DFT results

Within r²SCAN, the (210) surface of Pd2Si in Pnma (ending in Si over Pd) is found to have a workfunction of 5.06 eV. In the lab, Pd2Si (P-62m) shows a work function of 5.1 eV (approximate mid-value of reported values).
a (111)-oriented η-carbide-type Ti4Cu2O surface (top layer 3 Cu, then 3 Ti) was studied in r²SCAN, where its workfunction equals 4.39 eV.
a (210)-oriented Cu2ZnSnS4 surface in #31 (top layer Cu2ZnSnS4, then Cu2ZnSnS4) was studied in r²SCAN, where its workfunction equals 5.42 eV. Experimentally, Cu2ZnSnS4 (I-4) has a work function of 4.68 eV (single crystal, slight residual surface contamination, XPS).
Within r²SCAN, a (100)-oriented CaYAu2Ga4 surface in #38 (top layer Ga, then Ga and YAu) is found to have a workfunction of 4.31 eV.
a (111)-oriented Sc6Pd7Al16 surface in #225 (top layer 3 Al, then Pd4Al2) was studied in r²SCAN, where its workfunction equals 4.48 eV.
Within r²SCAN, a (001)-oriented MgIn2Sn surface in #99 (top layer In, then In and Mg) is found to have a workfunction of 4.05 eV.
Within r²SCAN, the (131) surface of HfZr5N6 in C2/m (ending in HfZr5N6 over HfZr5N6) is found to have a workfunction of 2.15 eV.
a (111)-oriented ScNi surface in #221 (top layer Sc, then Ni) was studied in r²SCAN, where its workfunction equals 2.70 eV.
a (02-21)-oriented Fe3Ni surface in #166 (top layer Fe3Ni, then Fe3Ni) was studied in r²SCAN, where its workfunction equals 4.85 eV.
Within r²SCAN, a (100)-oriented Y6In2C surface in #225 (top layer Y4C, then Y2In2) is found to have a workfunction of 3.23 eV.